| formula | space group | case | theory | remark | result |
|---|---|---|---|---|---|
| GaAl2BN4 | P3m1 | - | SevenNet-0 (machine-learned potential) | - | elastic constant C11 234.2 GPa; elastic constant C12 259.3 GPa; elastic constant C13 124.6 GPa; elastic constant C33 456.6 GPa; elastic constant C44 77.29 GPa |
| bcc lead | - | - | r²SCAN | doubtful: the cell is unstable against strain in DFT | elastic constant C11 28.83 GPa; elastic constant C12 51.58 GPa; elastic constant C44 16.39 GPa |
| ZrSi5N8 | I-4 | - | GGA-PBE | doubtful: the cell is unstable against strain in DFT | elastic constant C11 220.3 GPa; elastic constant C12 289.9 GPa; elastic constant C13 173.8 GPa; elastic constant C33 254.2 GPa; elastic constant C44 112.4 GPa |
| HfSi3C4 | P3m1 | - | MACE-MPA-0 (machine-learned potential) | - | elastic constant C11 318.2 GPa; elastic constant C12 121.6 GPa; elastic constant C13 111.9 GPa; elastic constant C33 329.0 GPa; elastic constant C44 -28.16 GPa |
| PtCs3F5 | P4/mbm | - | MACE-MPA-0 (machine-learned potential) | - | elastic constant C11 27.74 GPa; elastic constant C12 17.02 GPa; elastic constant C13 15.53 GPa; elastic constant C33 36.40 GPa; elastic constant C44 -2.04 GPa |
| AlInSe3 | R-3 | - | SevenNet-0 (machine-learned potential) | - | elastic constant C11 85.60 GPa; elastic constant C12 67.81 GPa; elastic constant C13 37.46 GPa; elastic constant C33 68.06 GPa; elastic constant C44 -2.08 GPa |
| double perovskite cesium silver indium bromide | Fm-3m | with the lattice vectors of Cs2AgBiBr6 | PET-OMat-S (machine-learned potential) | - | elastic constant C11 -14.74 GPa; elastic constant C12 27.75 GPa; elastic constant C44 6.90 GPa |
| PbHgSSe | P3m1 | - | PET-MAD-S 1.6 (machine-learned potential) | - | elastic constant C11 48.39 GPa; elastic constant C12 31.56 GPa; elastic constant C13 28.87 GPa; elastic constant C33 46.34 GPa; elastic constant C44 -6.58 GPa |
| lanthanum scandate | P3m1 | - | MACE-MPA-0 (machine-learned potential) | doubtful: the cell is unstable against strain in DFT | elastic constant C11 152.1 GPa; elastic constant C12 132.7 GPa; elastic constant C13 61.96 GPa; elastic constant C33 117.4 GPa; elastic constant C44 45.22 GPa |
| PdTi austenite | - | - | GGA-PBE | doubtful: the cell is unstable against strain in DFT | elastic constant C11 136.3 GPa; elastic constant C12 160.4 GPa; elastic constant C44 46.40 GPa |
| PtNiRuTi | P4mm | - | PET-OMat-S (machine-learned potential) | - | elastic constant C11 198.3 GPa; elastic constant C12 213.8 GPa; elastic constant C13 191.9 GPa; elastic constant C33 260.2 GPa; elastic constant C44 89.89 GPa |
| ZnMg2P2 | I4/mmm | - | GGA-PBEsol | doubtful: the cell is unstable against strain in DFT | elastic constant C11 100.8 GPa; elastic constant C12 38.54 GPa; elastic constant C13 15.75 GPa; elastic constant C33 157.0 GPa; elastic constant C44 -39.46 GPa |
| InAu2 | P6_3/mmc | - | PET-OMAD-S (machine-learned potential) | - | elastic constant C11 102.2 GPa; elastic constant C12 141.7 GPa; elastic constant C13 81.53 GPa; elastic constant C33 165.2 GPa; elastic constant C44 -0.12 GPa |
| molybdenum dioxide | Fd-3m | - | CHGNet 0.3.0 (machine-learned potential) | - | elastic constant C11 27.93 GPa; elastic constant C12 79.04 GPa; elastic constant C44 23.89 GPa |
| GaInNSb | P3m1 | - | PET-OMat-S (machine-learned potential) | - | elastic constant C11 76.37 GPa; elastic constant C12 38.27 GPa; elastic constant C13 16.32 GPa; elastic constant C33 98.57 GPa; elastic constant C44 -1.71 GPa |
| ordered IrSi0.25Ge0.75 | I4mm | - | MACE-MPA-0 (machine-learned potential) | - | elastic constant C11 288.7 GPa; elastic constant C12 124.3 GPa; elastic constant C13 157.6 GPa; elastic constant C33 289.1 GPa; elastic constant C44 39.75 GPa |
| BiCuSe2 | R3m | - | SevenNet-0 (machine-learned potential) | - | elastic constant C11 44.26 GPa; elastic constant C12 39.18 GPa; elastic constant C13 31.31 GPa; elastic constant C33 60.78 GPa; elastic constant C44 -5.71 GPa |
| Mg2HgO3 | P-3m1 | - | MACE-MPA-0 (machine-learned potential) | - | elastic constant C11 215.4 GPa; elastic constant C12 83.94 GPa; elastic constant C13 80.09 GPa; elastic constant C33 246.2 GPa; elastic constant C44 -73.41 GPa |
| AuLuK2I6 | Fm-3m | - | PET-OMat-S (machine-learned potential) | - | elastic constant C11 7.99 GPa; elastic constant C12 21.17 GPa; elastic constant C44 7.07 GPa |
| MnFePt4Al2 | R-3m | - | PET-OMat-S (machine-learned potential) | - | elastic constant C11 205.4 GPa; elastic constant C12 174.4 GPa; elastic constant C13 130.8 GPa; elastic constant C33 258.0 GPa; elastic constant C44 -20.24 GPa |
| tin dioxide | P4_2/nmc | - | GGA-PBE | doubtful: the cell is unstable against strain in DFT | elastic constant C11 220.1 GPa; elastic constant C12 210.5 GPa; elastic constant C13 66.13 GPa; elastic constant C33 165.7 GPa; elastic constant C44 -11.34 GPa |
| LiCa2Ge | F-43m | - | PET-OMAD-S (machine-learned potential) | - | elastic constant C11 25.40 GPa; elastic constant C12 26.11 GPa; elastic constant C44 2.58 GPa |
| LiPt2Ge | Fm-3m | - | r²SCAN | doubtful: the cell is unstable against strain in DFT | elastic constant C11 98.96 GPa; elastic constant C12 205.1 GPa; elastic constant C44 74.23 GPa |
| NiCu2Al3 | P4/mmm | - | EAM (force field) | doubtful: it relaxed to a cell whose proportions differ from the given one's by over 8% | elastic constant C11 37.39 GPa; elastic constant C12 79.10 GPa; elastic constant C13 81.08 GPa; elastic constant C33 154.9 GPa; elastic constant C44 41.13 GPa |